First-principles data

Calculations on the splitting of surface-bound CH3OH into surface-bound CH3O and one hydrogen adatom on rhodium (111) precovered with methylcyclopentadienyl at an areal density of 1.9 nm⁻² (1.57 nm² cell) with rev-vdW-DF2 (remark: this method missed its lab check on clean surfaces' barriers; any barrier to entering the layer is left out) yield a transition-state energy referenced to the vapour-phase reactant of 0.09 eV.
With RPBE//rev-vdW-DF2, we obtain for the reaction Ni(CH2CHCH2)(Cp)* → Ni(Cp)* + CH2CHCH2* on Ni/Si-terminated NiSi(111) precovered with 4.3 I per nm² (1.16 nm² cell) (remark: the layer rearranges into a higher form than its reference, and a lower one may exist; any barrier to entering the layer is left out) a transition-state energy referenced to the vapour-phase reactant of 2.16 eV.
With r2SCAN+rVV10//rev-vdW-DF2, we obtain for HCOOH* → COOH* + H* on acac-precovered Mo(110) (2.3 acac/nm²) (1.75 nm² cell, acac: acetylacetonate) (remark: the same calculation in rev-vdW-DF2 missed its lab check on clean surfaces' barriers; the layer has a lower arrangement that the search missed; any barrier to entering the layer is left out; the saddle is mainly another motion than the bond's breaking) a transition-state energy referenced to the vapour-phase reactant of -1.21 eV.
Calculations on *HCOOH → *HCOO + *H on CH2CHCH2*-precovered Ir(211), 1.8 CH2CHCH2* nm⁻² (1.09 nm² cell) with r2SCAN+rVV10//rev-vdW-DF2 (remark: the same calculation in rev-vdW-DF2 missed its lab check on clean surfaces' barriers; the barrier may be too low, as DFT didn't follow the whole path; any barrier to entering the layer is left out) yield a transition-state energy referenced to the vapour-phase reactant of -1.00 eV.
Calculations on the reaction ScCp2Cl* → ScCpCl* + (Cp)* on Al/Sc-terminated Al3Sc(111) precovered with 10.3 H per nm² (2.03 nm² cell) with RPBE//rev-vdW-DF2 (remark: any barrier to entering the layer is left out; DFT didn't follow the whole path) yield a transition-state energy referenced to the vapour-phase reactant of 1.57 eV.
With optB88-vdW//rev-vdW-DF2, we obtain for SiHCl3* → SiCl3* + H* on I-precovered, Si-terminated NbSi2(10-12) (5.2 I/nm²) (1.53 nm² cell) (remark: the same calculation in rev-vdW-DF2 missed its lab check on clean surfaces' barriers) a transition-state energy referenced to the vapour-phase reactant of 0.30 eV.
With RPBE//rev-vdW-DF2, we obtain for Mo(CO)6(ads) → Mo(CO)5(ads) + CO(ads) on Si-terminated MoSi2(112) (tetragonal phase) precovered with 4.8×10¹⁴ H atoms/cm² (1.65 nm² cell) (remark: any barrier to entering the layer is left out) a transition-state energy referenced to the vapour-phase reactant of 1.83 eV.
Calculations on decomposition of SiH3N(CH3)2* to N(CH3)2* + SiH3* on C54-structured TiSi2(111) with Si termination and a precoverage of 17.6 Ti/nm² (1.36 nm² cell) with r2SCAN+rVV10//rev-vdW-DF2 (remark: the same calculation in rev-vdW-DF2 missed its lab check on clean surfaces' barriers; the program warned about an electronic state) yield a transition-state energy referenced to the vapour-phase reactant of -2.62 eV.
Calculations on the reaction Sc(MeCp)3* → Sc(cyclo[C(CH2)CHCHCHCH])(MeCp)2* + H* on Sc/Si-terminated ScSi(010) (axes c < a < b) with RPBE//rev-vdW-DF2 yield a transition-state energy referenced to the vapour-phase reactant of 1.00 eV.
With rev-vdW-DF2, we obtain for the reaction PtCl2(CO)2* → PtCl(CO)2* + Cl* on Si-terminated PtSi(011) (axes b < a < c) precovered with 17.7 Pt per nm² (1.58 nm² cell) (remark: this method missed its lab check on clean surfaces' barriers; the surface itself rearranges) a transition-state energy referenced to the vapour-phase reactant of -2.50 eV.
With RPBE//rev-vdW-DF2, we obtain for the reaction Ti(N(CH3)2)2Cl2* → Ti(N(CH3)2)Cl2* + N(CH3)2* on Al-terminated γ-TiAl(110) precovered with 5.8 C2H5 per nm² (1.37 nm² cell) (remark: the surface itself rearranges; may include the slab's own magnetism; the layer rearranges into a higher form than its reference, and a lower one may exist; may include a further rebuilding of the surface; only an estimate, as no saddle converged) a transition-state energy referenced to the vapour-phase reactant of 4.82 eV.
With RPBE//rev-vdW-DF2, we obtain for the Ti(CH3)Cl3* → Ti(CH3)Cl2* + Cl* step on Al-terminated Al3Ti(110) at a CH3 precoverage of 7.1 nm⁻² (1.4 nm² cell) (remark: the layer has a lower arrangement that the search missed; the surface itself rearranges; the layer rearranges into a higher form than its reference, and a lower one may exist; the search may have missed a lower arrangement of the layer; the layer is metastable; a lower path may have been missed; only an estimate, as no saddle converged) a transition-state energy referenced to the vapour-phase reactant of 3.33 eV.
Calculations on N2H4(ads) → NH2NH(ads) + H(ads) on Me-amd-precovered (3.1 nm⁻²) Ru(0001) (1.59 nm² cell, Me-amd: N,N'-dimethylacetamidinate) with RPBE//rev-vdW-DF2 (remark: any barrier to entering the layer is left out) yield a transition-state energy referenced to the vapour-phase reactant of 1.53 eV.
Calculations on the Si2Cl6* → 2 SiCl3* step on the Si-terminated Mo3Si(110) surface at a precoverage of 3.0 PF3 per nm² (1.35 nm² cell) with optB88-vdW//rev-vdW-DF2 (remark: the same calculation in rev-vdW-DF2 missed its lab check on clean surfaces' barriers; the layer rearranges into a higher form than its reference, and a lower one may exist; any barrier to entering the layer is left out; only an estimate, as no saddle converged) yield a transition-state energy referenced to the vapour-phase reactant of -0.18 eV.
Calculations on the TaCl5* → TaCl4* + Cl* step on Al-terminated Al3Ta(110) at a CH3CH(CH2)CH3 precoverage of 3.6 nm⁻² (1.4 nm² cell) with RPBE//rev-vdW-DF2 (remark: the layer rearranges into a higher form than its reference, and a lower one may exist) yield a transition-state energy referenced to the vapour-phase reactant of 3.00 eV and a transition-state energy relative to that on the clean surface, both referenced to the gas phase of 3.62 eV.
With rev-vdW-DF2, we obtain for the decomposition of Si3H8* to SiH3SiHSiH3* + H* over silicon-terminated tetragonal WSi2(112) with preadsorbed bromine (6.4 atoms/nm²) (1.24 nm² cell) (remark: this method missed its lab check on clean surfaces' barriers; the layer has a lower arrangement that the search missed; the surface itself rearranges; the layer rearranges into a higher form than its reference, and a lower one may exist) a transition-state energy referenced to the vapour-phase reactant of 0.60 eV and a transition-state energy relative to that on the clean surface, both referenced to the gas phase of 0.83 eV.